Computed values

Al2O3/GaN(0001) interface with a nearby oxygen vacancy (a-Al2O3/GaN(0001) Ga-face, interface 1, 3.6 Å into the a-Al2O3, site bonded to 3 Al) was studied in DFT-HSE06 (remark: one site in one model; a metastable level; this method missed its lab check; includes rebonding), where its vertical level above valence band of GaN (charge 0 to +1) equals 0.93 eV, its relaxation energy after the vertical transition (charge 0 to +1) equals 1.66 eV and its mass-weighted displacement ΔQ between the charge states (+1/0) equals 10.3 amu^½ Å.
an O vacancy near the interface of SiO2 on the polar faces of GaN (Ga-face (0001) GaN/a-SiO2 interface 1, site 1.2 Å into the SiO2, bonded to 1 Ga + 1 Si) was studied in DFT-HSE06 (remark: one site in one model; a metastable level; this method missed its lab check; includes rebonding), where its vertical level above valence band of GaN (charge 0 to +1) equals 0.05 eV, its relaxation energy after the vertical transition (charge 0 to +1) equals 1.98 eV and its mass-weighted displacement ΔQ between the charge states (+1/0) equals 13.8 amu^½ Å.
Within DFT-HSE06, an N vacancy near the interface of pseudomorphic Al0.25Ga0.75N on GaN(0001) (1.6 Å into the GaN from interface 1, the Ga face, (0001), of GaN against Al0.25Ga0.75N, at a site bonded to 4 Ga) (remark: one site in one model; a metastable level; this method missed its lab check) is found to have a vertical level above valence band of GaN (charge +2 to +1) of 1.35 eV, a relaxation energy after the vertical transition (charge +2 to +1) of 0.94 eV, a vertical level above valence band of GaN (charge +1 to +2) of -0.24 eV, a relaxation energy after the vertical transition (charge +1 to +2) of 0.65 eV and a mass-weighted displacement ΔQ between the charge states (+2/+1) of 3.6 amu^½ Å.
a threefold-coordinated Ga atom with one dangling bond and three N neighbours, near the interface between Si3N4 and the polar faces of GaN (depth 0.6 Å in the GaN, Ga-polar (0001) face against Si3N4, interface 1) was studied in DFT-HSE06 (remark: one site in one model; this method failed its lab check on Si and SiC), where its vertical level above valence band of GaN (charge 0 to -1) equals 3.80 eV, its relaxation energy after the vertical transition (charge 0 to -1) equals 0.69 eV, its vertical level above valence band of GaN (charge -1 to 0) equals 2.24 eV, its relaxation energy after the vertical transition (charge -1 to 0) equals 0.87 eV and its mass-weighted displacement ΔQ between the charge states (0/-1) equals 2.8 amu^½ Å.